First-principles data

Crystal	Space group	Functional	Compression modulus [GPa]
CrPd2Rh	P4/mmm	PET-OMat-S (machine-learned potential)	160